Simulation summary

Formula; Space group; System; Theory; Remark; Defect formation energy [eV]
rhombohedral InGa3Al4P8; R3m; neutral Ga-on-Al antisite defect (site 2 of 4), 48-atom cell, from the pure elements; DFT-r2SCAN; -; 0.45
trigonal Sn4S3Se2Te3; P3m1; neutral Se vacancy defect (site 2 of 2), 36-atom cell, from the pure elements; DFT (LDA); doubtful: it includes the strain energy of another functional's geometry; 0.58
tetragonal Y3Zn; P4/mmm; neutral Y vacancy defect (4-fold site), 32-atom cell, Y-rich; DFT-PBEsol; -; 2.04
Sc5NCl8; C2/m; neutral Sc vacancy (6-fold site), 28-atom cell, from the pure elements; DFT-PBEsol; doubtful; 1.96
triclinic Nb2MoSe6; P-1; neutral interstitial Nb, 36-atom cell, from the pure elements; PET-OMat-S (machine-learned potential); doubtful: it includes the strain energy of another functional's geometry; 0.60
monoclinic HfZrS3Te; P2/m; neutral S-on-Te antisite defect, 24-atom cell, from the pure elements; HSE06+D3(BJ); doubtful: it includes the strain energy of another functional's geometry; -1.30
Na2AgPbCl6; R3; neutral Ag-on-Na antisite (site 2 of 2), 30-atom cell, from the pure elements; PET-MAD-S 1.6 (machine-learned potential); -; 2.89
monoclinic CaSnAs2O8; C2/m; neutral O vacancy defect (site 3 of 3), 48-atom cell, from the pure elements; DFT-HSE06; -; 3.10
monoclinic RbK3Au2P2; Pm; neutral Rb vacancy defect, 32-atom cell, from the pure elements; DFT-r2SCAN; -; 1.25
orthorhombic Rb2Cu2STe; Amm2; neutral Rb vacancy defect (next to 4 Cu, 4 S and 1 Te), 36-atom cell, from the pure elements; MACE-MPA-0 (machine-learned potential); -; 1.93
Y2Pd2Ga3; C2/m; neutral Pd vacancy, 28-atom cell, from the pure elements; rSCAN; doubtful: it includes the strain energy of another functional's geometry; 2.06
tetragonal IrZnGa4; I4/mcm; neutral H interstitial defect, 24-atom cell, from the pure elements; DFT-r2SCAN; -; 0.25
tetragonal Ta2WRu9; P4/mmm; neutral Ta-on-W antisite defect, 48-atom cell, from the pure elements; MACE-MPA-0 (machine-learned potential); -; -0.60
trigonal TaNb4VC3; P3m1; neutral Ta-on-vanadium antisite defect, 36-atom cell, from the pure elements; MACE-MPA-0 (machine-learned potential); -; -0.26
Sc2HfPt9; P4/mmm; neutral Pt vacancy (site 4 of 4), 24-atom cell, from the pure elements; SCAN; doubtful: it includes the strain energy of another functional's geometry; 2.18
FeTeO3F; P21/c; neutral O vacancy (site 1 of 3), 48-atom cell, from the pure elements; DFT-PBEsol; not the ground state; 2.78
monoclinic Hf2ZrTiO8; C2/m; neutral Zr-on-Hf antisite defect, 36-atom cell, from the pure elements; DFT-HSE06; doubtful: it includes the strain energy of another functional's geometry; 0.39
rhombohedral NbW7; R-3m; neutral W-on-Nb antisite defect, 32-atom cell, Nb-rich; DFT-HSE06; doubtful: it includes the strain energy of another functional's geometry; 0.40
cubic RbMnCl3; -; neutral Cl vacancy defect, 40-atom cell, from the pure elements; DFT (LDA); doubtful: it includes the strain energy of another functional's geometry; 3.80
trigonal NbWSe3Te; P3m1; neutral Se vacancy defect (site 2 of 6), 48-atom cell, from the pure elements; PET-MAD-S 1.6 (machine-learned potential); doubtful: it includes the strain energy of another functional's geometry; 3.92
cubic Cu6BiO8; Fm-3m; neutral O vacancy defect, 30-atom cell, from the pure elements; DFT-r2SCAN; -; 2.16
orthorhombic PdAu; Pmma; neutral Pd-on-Au antisite defect, 32-atom cell, Au-rich; DFT-HSE06; doubtful: it includes the strain energy of another functional's geometry; 0.58
orthorhombic Sr3Cu2Ge3; Cmcm; neutral interstitial Ge, 32-atom cell, from the pure elements; optPBE-vdW; doubtful: it includes the strain energy of another functional's geometry; 0.35
rhombohedral Na4BaAs2; R-3m; neutral Na vacancy defect (11-fold site), 28-atom cell, from the pure elements; r²SCAN+D3(BJ); doubtful: it includes the strain energy of another functional's geometry; 1.30